First-principles data

AgAlO2 (space group I-42d) by B3PW91 → calculated smallest direct gap 2.924 eV